{"formula": "Sn2AgMgSr", "sg": "I-4m2", "xc": "DFT-HSE06", "density of states within about 0.2 eV of the Fermi level [states/eV per atom]": 0.194}
{"formula": "Zn2Ni2NbTi", "sg": "P-3m1", "xc": "HSE12", "density of states within about 0.2 eV of the Fermi level [states/eV per atom]": 0.312}
{"formula": "CaRhBi2", "sg": "P4/nmm", "case": "(101) surface, 8.2 Å film", "xc": "DFT (LDA)", "density of states within about 0.2 eV of the Fermi level [states/eV per atom]": 0.358}
{"formula": "Au2CuSn4", "sg": "C2/m", "case": "(110) surface, 7.7 Å film", "xc": "DFT-HSE06", "remark": "doubtful", "density of states within about 0.2 eV of the Fermi level [states/eV per atom]": 0.340}
{"formula": "rutile vanadium dioxide", "sg": "P42/mnm", "xc": "DFT-r2SCAN", "density of states within about 0.2 eV of the Fermi level [states/eV per atom]": 0.458, "spin polarisation near the Fermi level [%]": 100, "largest spin moment on one atom [μB]": 1.118}
{"formula": "Ti2SbTe2", "sg": "R-3m", "case": "ultrathin sheet, 2 layers", "xc": "r2SCAN+D3(BJ)", "density of states within about 0.2 eV of the Fermi level [states/eV per atom]": 0.595}
{"formula": "PdPtFe3Mn", "sg": "Pmm2", "case": "(110) surface, 8.5 Å film", "xc": "DFT-PBEsol", "remark": "doubtful", "density of states within about 0.2 eV of the Fermi level [states/eV per atom]": 1.055, "spin polarisation near the Fermi level [%]": -35.27, "largest spin moment on one atom [μB]": 3.340}
{"formula": "Co4Pd", "sg": "R-3m", "case": "(11-20) surface, 8.9 Å film", "xc": "HSEsol", "remark": "doubtful: the cells may be in different spin or electronic states, so their differences needn't come from the stated change", "density of states within about 0.2 eV of the Fermi level [states/eV per atom]": 0.252, "spin polarisation near the Fermi level [%]": -12.53, "largest spin moment on one atom [μB]": 2.346}
{"formula": "Zn4Ba3Ge2", "sg": "C2/m", "case": "(110) surface, 8.2 Å film", "xc": "DFT-PBEsol", "density of states within about 0.2 eV of the Fermi level [states/eV per atom]": 0.681}
{"formula": "Ti2Ga", "sg": "Cmcm", "xc": "DFT-PBEsol", "density of states within about 0.2 eV of the Fermi level [states/eV per atom]": 1.010}
{"formula": "InSc2S", "case": "(11-20)-oriented slab, about 9 Å thick (on the ordered crystal's own axes), with Se for the outermost S", "xc": "DFT-PBEsol", "density of states within about 0.2 eV of the Fermi level [states/eV per atom]": 0.773}
{"formula": "SrAgCu", "sg": "P-6m2", "case": "(11-20) surface, 11.2 Å film", "xc": "DFT-PBEsol", "density of states within about 0.2 eV of the Fermi level [states/eV per atom]": 0.406}
{"formula": "ordered Ta0.5Nb0.5Ge2", "sg": "C2/m", "case": "(100) surface, 8.5 Å film", "xc": "DFT-PBEsol", "density of states within about 0.2 eV of the Fermi level [states/eV per atom]": 0.443}
{"formula": "tantalum monoxide", "sg": "Pm-3m", "case": "(110) surface, 6.9 Å film", "xc": "DFT-HSE06", "density of states within about 0.2 eV of the Fermi level [states/eV per atom]": 0.335}
{"formula": "NiAs-type niobium monosulfide", "sg": "P63/mmc", "case": "(11-20) surface, 9.8 Å film", "xc": "DFT-HSE06", "density of states within about 0.2 eV of the Fermi level [states/eV per atom]": 0.669}
{"formula": "Al5Ni4Rh", "sg": "P4/mmm", "xc": "DFT-PBEsol", "density of states within about 0.2 eV of the Fermi level [states/eV per atom]": 0.385, "shear modulus (Hill average) [GPa]": 82.39, "Young's modulus (Hill average) [GPa]": 214.5, "elastic constant C11 [GPa]": 242.3, "elastic constant C12 [GPa]": 147.5, "elastic constant C13 [GPa]": 152.2}
{"formula": "Ga4La9", "sg": "I4/m", "case": "(110) surface, 8.6 Å film", "xc": "DFT-HSE06", "density of states within about 0.2 eV of the Fermi level [states/eV per atom]": 0.688}
{"formula": "Nb3Ti3GeSi2", "sg": "P-62m", "case": "(10-10) surface, 11.8 Å film", "xc": "r2SCAN+D3(BJ)", "density of states within about 0.2 eV of the Fermi level [states/eV per atom]": 0.806}
{"formula": "InCu4Au4", "sg": "I4/m", "case": "(100) surface, 16.1 Å film", "xc": "HISS", "remark": "doubtful", "density of states within about 0.2 eV of the Fermi level [states/eV per atom]": 0.265}
{"formula": "MoSi2-type Ti2Pd", "sg": "I4/mmm", "case": "(101) surface, 11.8 Å film", "xc": "mBEEF", "density of states within about 0.2 eV of the Fermi level [states/eV per atom]": 0.933}
{"formula": "ordered NbW0.2Mo0.8", "sg": "P4/mmm", "case": "(101) surface, 6.3 Å film", "xc": "DFT-r2SCAN", "remark": "doubtful", "density of states within about 0.2 eV of the Fermi level [states/eV per atom]": 0.889}
{"formula": "Cu2RhMg3", "sg": "P4/mmm", "case": "(110) surface, 6.6 Å film", "xc": "DFT-HSE06", "remark": "doubtful", "density of states within about 0.2 eV of the Fermi level [states/eV per atom]": 0.223}
{"formula": "Ni3PtCo2", "sg": "Amm2", "case": "(010) surface, 3.9 Å film", "xc": "PBEsol+SOC", "density of states within about 0.2 eV of the Fermi level [states/eV per atom]": 1.565, "largest spin moment on one atom [μB]": 1.984, "largest orbital moment on one atom, in size [μB]": 0.229}
{"formula": "Al3Ag3Co", "sg": "R3m", "case": "(11-20) surface, 7.1 Å film", "xc": "DFT-PBEsol", "remark": "doubtful: the cells may differ in a second way, such as a distortion that only some of them made, so their differences needn't come from the stated change", "density of states within about 0.2 eV of the Fermi level [states/eV per atom]": 0.526, "spin polarisation near the Fermi level [%]": -24.09}